{"compound": "non-crystalline Ga-Zn oxide of metal composition Ga:Zn = 5:1", "system": "Ga atom (bonded to 4 O; 3.24 Å from the defect) at an O vacancy holding one H (charge +1; as H on metal; the missing O was bonded to 2 Ga and 2 Zn; nearest metals Ga at 1.9 Å, Zn at 2.0 Å, Zn at 2.3 Å, Ga at 2.4 Å and Ga at 3.2 Å)", "method": "r2SCAN", "remark": "not checked against measurements; a learned potential made the glass; without the cell's charged background, about 0.2 eV higher per unit of positive charge; with the core hole its sign may differ", "ΔEB(Ga 1s, initial state) with respect to the pristine-film Ga average [eV]": 0.45, "Ga 1s binding energy shift in the initial-state approximation, relative to the same atom without the defect [eV]": 0.14}
{"compound": "4H-SiC", "space_group": "No. 186", "system": "N_C–V_Si complex, 4H polytype, charge -2, spin 1/2, on the hexagonal site of C and the quasi-cubic site of Si, about C1 symmetry, nucleus: C with 4 Si at 1.88 to 1.90 Å, 2.92 Å from the atom with the most spin", "method": "DD-PBE0 on HSE06 geometries", "¹³C isotropic hyperfine parameter a_iso [MHz]": 17.2, "¹³C anisotropic hyperfine parameter b (A∥ = a + 2b) [MHz]": 4.06, "spin density integrated over the atom's Voronoi cell [electrons]": 0.038}
{"compound": "gas-phase negative ion formation via e⁻ + SnClI → SnI + Cl⁻", "method": "CCSD(T)//ωB97X-D3(BJ)", "remark": "not checked against measurements", "thermochemical reaction threshold ΔE(0 K) [eV]": 0.26}
{"compound": "the gas-phase dissociative ionization e⁻ + MoCl4(OiPr) → MoCl4 + OiPr⁺ (rearranged) + 2 e⁻", "method": "r2SCAN-D4//ωB97X-D3(BJ)", "remark": "not checked against measurements", "thermochemical reaction threshold ΔE(0 K) [eV]": 8.15}
{"compound": "Mo(110)-(2×1) with 0.5 ML of O in threefold hollow sites", "system": "surface Mo atom (bonded to 2 O and 10 Mo, and to O of the adsorbate; 1.1 Å below the adsorbate-free surface's top heavy atom) beside intact adsorbed tricarbonyl(2,3-dimethylbutadiene)ruthenium, areal coverage of 0.89 per square nanometer", "method": "PBEsol ΔSCF on r2SCAN+rVV10 geometries", "remark": "its lab check passed, but had no case like this; at best metastable, as a reacted form is lower", "Mo 3d5/2 binding energy (referenced to the Fermi level, calibrated to one measured line) [eV]": 228.29, "Mo 3d5/2 core-level shift with respect to the substrate line [eV]": 0.40}
{"compound": "wurtzite AlN", "space_group": "P63mc", "system": "Sn on Al's site, charge -1, no free-carrier scattering, 1e20 defects/cm³, 300 K, relaxation-time approximation", "method": "HSE06 (partly with r2SCAN force constants) + T-matrix and Boltzmann transport", "remark": "the same calculation in r2SCAN missed its lab check on dopants that give free carriers; the defect's scattering is probably a little low", "phonon frequency f_50 at 50% of the accumulated κph [THz]": 6.5, "phonon mean free path (MFP) at which cumulative κ reaches 50% of the total [nm]": 47}
{"compound": "interstitial O near the a-Al2O3/a-InGa3Zn2O8 interface", "system": "6.4 Å into the amorphous InGa3Zn2O8 from interface 2, bonded to 1 O at charge +2, bonded to 1 Ga + 2 In + 1 Zn at charge -2", "method": "HSE06", "remark": "one site in one model; the defect moves or rebonds away from this site; this method missed its lab check; includes rebonding", "ΔQ = (Σ mi ΔR_i²)^½ between charge states 0 and -2 [amu^½ Å]": 15.0}
{"compound": "solid Co(C8H12)(C9H7) (C8H12 has SMILES CC1=C(C)C(C)=C1C, C9H7 has SMILES c1cc[c-]2cccc2c1)", "system": "molecular crystal structure, sp. gr. P21, primitive cell containing 2 f.u.", "method": "r2SCAN-D4//rev-vdW-DF2", "remark": "the same calculation in rev-vdW-DF2 missed its lab check on differences between like compounds", "sublimation energy excluding zero-point and thermal contributions [kJ mol⁻¹]": 96.1, "enthalpy of sublimation at 298 K [kJ mol⁻¹]": 90.3, "D4 dispersion contribution to the static sublimation energy [kJ mol⁻¹]": 65.0}